Computed values

As2CuLu (P4/nmm)
functional: r2SCAN
centre of the filled Cu d states: -3.07 eV

Cu4La3Sn4 (Immm)
functional: r2SCAN
centre of the filled Cu d states: -2.77 eV

Cu3MnPd4 (Im-3m)
functional: r2SCAN
centre of the filled Cu d states: -2.09 eV

CuMgPt2 (Fm-3m)
functional: PBE
centre of the filled Cu d states: -2.07 eV